formula; symmetry; system; functional; remark; result
Ta₃W₂Mo₃; Pmmm; -; DFT (r2SCAN); doubtful: two programs disagree under PBEsol; "n at 589 nm 3.239; k at 589 nm 3.235; k at 193 nm 3.424"
V₃GaC; Cmcm; pressurized to 6 GPa; DFT-PBEsol; -; "n at 589 nm 3.320; n at 193 nm 1.877"
MgAg₃; Pmmn; -; DFT (r2SCAN); doubtful; n at 589 nm 0.579
TaRh; Pm3̄m; -; DFT (r2SCAN); -; n at 589 nm 1.383